r²SCAN run on hexagonal KAuCl2(11-20) surface (P63/mmc, hexagonal), 12.4 Å slab finished: theoretical E_gap = 3.9 eV
PBEsol+D3 run on trigonal NaSrLaBr6 (P3, trigonal), neutral interstitial La (La_i), supercell of 27 atoms finished: theoretical largest energy gap near the Fermi level = 3.232 eV, theoretical energy gap between occupied and unoccupied states = 0.124 eV
SevenNet-l3i5 (machine-learned potential) run on orthorhombic TiPtSi (Pnma, orthorhombic), neutral Li in an interstitial position (Li_i), 24-atom cell, chemical potentials of the pure elements finished: energy of formation = 3.0 eV
r²SCAN+rVV10 run on hexagonal InGaO3, Co atom occupying a Ga lattice site (CoGa), site fraction 1/8 finished: total spin magnetic moment of the cell = 4 μB, maximum site-projected spin moment = 2.958 μB